Task: estimate the G₀W₀@r2SCAN (with r2SCAN's spin-orbit coupling added) result for Be$_{2}$HfN$_{2}$ (P6$_{3}$/mmc).
Answer: theoretical G0W0+SOC direct band gap 2.42 eV and theoretical G0W0+SOC direct–fundamental gap difference 1.02 eV

Q: What does G₀W₀@r2SCAN (with r2SCAN's spin-orbit coupling added) give for KZnAs (P4/nmm)?
A: The theoretical G0W0+SOC direct band gap is 1.01 eV and the theoretical G0W0+SOC direct–fundamental gap difference is 0.04 eV.

Q: What does G₀W₀@r2SCAN (with r2SCAN's spin-orbit coupling added) give for CsTl(SeH)$_{2}$ (I4/m)?
A: The theoretical G0W0+SOC direct band gap is 3.08 eV and the theoretical G0W0+SOC direct–fundamental gap difference is 0.00 eV.

Q: What does G₀W₀@r2SCAN (with r2SCAN's spin-orbit coupling added) give for MgGa2Se4 (P2/m)?
A: The theoretical G0W0+SOC direct band gap is 2.73 eV and the theoretical G0W0+SOC direct–fundamental gap difference is 0.08 eV.

Q: What does G₀W₀@r2SCAN (with r2SCAN's spin-orbit coupling added) give for Ba5Sb2O2 (P4/mmm)?
A: The theoretical G0W0+SOC direct band gap is 1.09 eV and the theoretical G0W0+SOC direct–fundamental gap difference is 0.00 eV.

Task: estimate the G₀W₀@r2SCAN (with r2SCAN's spin-orbit coupling added) result for Ba$_{2}$MgHgP$_{2}$F$_{2}$ (P$\bar{4}$m2).
Answer: theoretical G0W0+SOC direct band gap 1.97 eV and theoretical G0W0+SOC direct–fundamental gap difference 0.00 eV

Task: estimate the G₀W₀@r2SCAN (with r2SCAN's spin-orbit coupling added) result for Sr2Ca5Zn2As2Se6 (P-3m1).
Answer: theoretical G0W0+SOC direct band gap 1.71 eV and theoretical G0W0+SOC direct–fundamental gap difference 0.00 eV

Task: estimate the G₀W₀@r2SCAN (with r2SCAN's spin-orbit coupling added) result for Cd4BeS5 (I-4).
Answer: theoretical G0W0+SOC direct band gap 2.90 eV and theoretical G0W0+SOC direct–fundamental gap difference 0.00 eV

Q: What does G₀W₀@r2SCAN (with r2SCAN's spin-orbit coupling added) give for langasite-type lanthanum gallium germanate?
A: The theoretical G0W0+SOC direct band gap is 5.85 eV and the theoretical G0W0+SOC direct–fundamental gap difference is 0.01 eV.

Task: estimate the G₀W₀@r2SCAN (with r2SCAN's spin-orbit coupling added) result for Sr$_{3}$SnSe$_{2}$S$_{2}$ (P3$_{1}$).
Answer: theoretical G0W0+SOC direct band gap 2.20 eV and theoretical G0W0+SOC direct–fundamental gap difference 0.00 eV

Q: What does G₀W₀@r2SCAN (with r2SCAN's spin-orbit coupling added) give for Th2HfSe6 (P-31m)?
A: The theoretical G0W0+SOC direct band gap is 2.88 eV and the theoretical G0W0+SOC direct–fundamental gap difference is 0.29 eV.

Task: estimate the G₀W₀@r2SCAN (with r2SCAN's spin-orbit coupling added) result for ordered CsTe$_{0.75}$Se$_{0.25}$ (Cmmm).
Answer: theoretical G0W0+SOC direct band gap 2.13 eV and theoretical G0W0+SOC direct–fundamental gap difference 0.27 eV

Task: estimate the G₀W₀@r2SCAN (with r2SCAN's spin-orbit coupling added) result for BaTa$_{2}$MoO$_{6}$ (P$\bar{6}$2m).
Answer: theoretical G0W0+SOC direct band gap 2.65 eV and theoretical G0W0+SOC direct–fundamental gap difference 0.27 eV

Q: What does G₀W₀@r2SCAN (with r2SCAN's spin-orbit coupling added) give for Ca$_{7}$Mg$_{2}$Te$_{4}$Se$_{5}$ (P$\bar{3}$m1)?
A: The theoretical G0W0+SOC direct band gap is 3.76 eV and the theoretical G0W0+SOC direct–fundamental gap difference is 0.83 eV.

Q: What does G₀W₀@r2SCAN (with r2SCAN's spin-orbit coupling added) give for MgHgSn$_{2}$As$_{4}$ (I$\bar{4}$)?
A: The theoretical G0W0+SOC direct band gap is 0.31 eV and the theoretical G0W0+SOC direct–fundamental gap difference is 0.00 eV.

Q: What does G₀W₀@r2SCAN (with r2SCAN's spin-orbit coupling added) give for AgIn(CO$_{3}$)$_{2}$ (R$\bar{3}$)?
A: The theoretical G0W0+SOC direct band gap is 4.96 eV and the theoretical G0W0+SOC direct–fundamental gap difference is 0.00 eV.

Q: What does G₀W₀@r2SCAN (with r2SCAN's spin-orbit coupling added) give for MgHg$_{2}$CdGe$_{2}$Si$_{2}$P$_{8}$ (P1)?
A: The theoretical G0W0+SOC direct band gap is 2.10 eV and the theoretical G0W0+SOC direct–fundamental gap difference is 0.09 eV.

Q: What does G₀W₀@r2SCAN (with r2SCAN's spin-orbit coupling added) give for Lu2Sc2O4(OH)2Se (R-3m)?
A: The theoretical G0W0+SOC direct band gap is 3.78 eV and the theoretical G0W0+SOC direct–fundamental gap difference is 0.00 eV.

Task: estimate the G₀W₀@r2SCAN (with r2SCAN's spin-orbit coupling added) result for MgAl$_{6}$As$_{4}$Se$_{4}$ (F$\bar{4}$3m).
Answer: theoretical G0W0+SOC direct band gap 2.56 eV and theoretical G0W0+SOC direct–fundamental gap difference 0.00 eV

Task: estimate the G₀W₀@r2SCAN (with r2SCAN's spin-orbit coupling added) result for ordered Ga$_{0.5}$Al$_{1.5}$Te$_{3}$ (P2$_{1}$).
Answer: theoretical G0W0+SOC direct band gap 2.68 eV and theoretical G0W0+SOC direct–fundamental gap difference 0.38 eV

Q: What does G₀W₀@r2SCAN (with r2SCAN's spin-orbit coupling added) give for Na$_{2}$GaAlTe$_{4}$ (I$\bar{4}$2m)?
A: The theoretical G0W0+SOC direct band gap is 1.97 eV and the theoretical G0W0+SOC direct–fundamental gap difference is 0.20 eV.

Task: estimate the G₀W₀@r2SCAN (with r2SCAN's spin-orbit coupling added) result for Y$_{2}$Se$_{3}$ (yttrium sesquiselenide) (C2/m).
Answer: theoretical G0W0+SOC direct band gap 3.02 eV and theoretical G0W0+SOC direct–fundamental gap difference 0.57 eV

Q: What does G₀W₀@r2SCAN (with r2SCAN's spin-orbit coupling added) give for Ca3GeSe2S2 (Pmn21)?
A: The theoretical G0W0+SOC direct band gap is 1.40 eV and the theoretical G0W0+SOC direct–fundamental gap difference is 0.02 eV.

Q: What does G₀W₀@r2SCAN (with r2SCAN's spin-orbit coupling added) give for As$_{2}$Te$_{3}$ (arsenic(III) telluride) (C2)?
A: The theoretical G0W0+SOC direct band gap is 0.94 eV and the theoretical G0W0+SOC direct–fundamental gap difference is 0.33 eV.

Task: estimate the G₀W₀@r2SCAN (with r2SCAN's spin-orbit coupling added) result for Zn4Be3H4Te5 (P1).
Answer: theoretical G0W0+SOC direct band gap 2.96 eV

Q: What does G₀W₀@r2SCAN (with r2SCAN's spin-orbit coupling added) give for Ga2Ge2AsTe (R3m)?
A: The theoretical G0W0+SOC direct band gap is 1.08 eV and the theoretical G0W0+SOC direct–fundamental gap difference is 0.33 eV.

Task: estimate the G₀W₀@r2SCAN (with r2SCAN's spin-orbit coupling added) result for ZnIn$_{2}$Se$_{4}$ (zinc indium selenide) (Fd$\bar{3}$m).
Answer: theoretical G0W0+SOC direct band gap 1.25 eV and theoretical G0W0+SOC direct–fundamental gap difference 0.09 eV

Task: estimate the G₀W₀@r2SCAN result for Be$_{2}$Si$_{2}$C$_{3}$ (I$\bar{4}$m2).
Answer: theoretical G0W0+SOC direct band gap 1.49 eV and theoretical G0W0+SOC direct–fundamental gap difference 0.05 eV

Q: What does G₀W₀@r2SCAN (with r2SCAN's spin-orbit coupling added) give for Ba$_{3}$BiO$_{5}$ (Pmn2$_{1}$)?
A: The theoretical G0W0+SOC direct band gap is 3.51 eV and the theoretical G0W0+SOC direct–fundamental gap difference is 0.18 eV.

Q: What does G₀W₀@r2SCAN (with r2SCAN's spin-orbit coupling added) give for NaBiS$_{2}$ (sodium bismuth disulfide) (R$\bar{3}$m)?
A: The theoretical G0W0+SOC direct band gap is 1.82 eV and the theoretical G0W0+SOC direct–fundamental gap difference is 0.10 eV.

Task: estimate the G₀W₀@r2SCAN (with r2SCAN's spin-orbit coupling added) result for Ca$_{4}$Bi$_{2}$O$_{9}$ (P$\bar{3}$c1).
Answer: theoretical G0W0+SOC direct band gap 3.69 eV and theoretical G0W0+SOC direct–fundamental gap difference 0.07 eV

Task: estimate the G₀W₀@r2SCAN (with r2SCAN's spin-orbit coupling added) result for BeAl$_{2}$GeN$_{4}$ (Pc).
Answer: theoretical G0W0+SOC direct band gap 5.93 eV and theoretical G0W0+SOC direct–fundamental gap difference 0.00 eV